{"compound": "BiSbSeTe2", "space_group": "R3m", "system": "two-dimensional structure, 2L", "method": "PBE+D3(BJ)", "remark": "doubtful", "CBM depth below vacuum [eV]": 4.54}
{"compound": "cadmium dichloride", "space_group": "R-3m", "system": "two-dimensional structure, 2L", "method": "PBEsol+D3", "CBM depth below vacuum [eV]": 3.99}
{"compound": "Janus SnSSe", "system": "two-dimensional structure, 2L", "method": "r2SCAN+D3(BJ)", "remark": "doubtful", "CBM depth below vacuum [eV]": 5.08}
{"compound": "In2BAs3(11-20) surface", "space_group": "P3m1", "system": "4.1 Å thick film", "method": "DFT (PBE)", "CBM depth below vacuum [eV]": 3.78}
{"compound": "ordered In0.5Ga0.5Se", "space_group": "P6_3mc", "system": "two-dimensional structure, 4L", "method": "HSE06@PBE", "remark": "doubtful", "CBM depth below vacuum [eV]": 4.19}
{"compound": "tungsten(IV) sulfide", "system": "two-dimensional structure", "method": "DFT (PBE)", "CBM depth below vacuum [eV]": 3.57}
{"compound": "magnesium metavanadate(010) surface", "space_group": "C2/m", "system": "6.9 Å thick film", "method": "BLYP", "CBM depth below vacuum [eV]": 4.43}
{"compound": "Cd2ZnTe3(010) surface", "space_group": "Imm2", "system": "13.5 Å thick film", "method": "optB88-vdW", "CBM depth below vacuum [eV]": 3.83}
{"compound": "ordered Sn0.5Ge0.5Se", "space_group": "Pmc2_1", "system": "two-dimensional structure, 2L", "method": "DFT-LDA", "remark": "doubtful", "CBM depth below vacuum [eV]": 4.29}
{"compound": "BeZnSnGeP4(100) surface", "space_group": "I-4", "system": "10.8 Å thick film", "method": "revPBE", "CBM depth below vacuum [eV]": 4.58}
{"compound": "K2PtF6", "space_group": "P-3m1", "system": "(10-10) surface, 15.3 Å film", "method": "HSE06@PBE", "CBM depth below vacuum [eV]": 2.82}
{"compound": "2-manganese tetraphosphide(001) surface", "system": "9.8 Å thick film", "method": "DFT (PBE)", "remark": "doubtful", "CBM depth below vacuum [eV]": 4.93}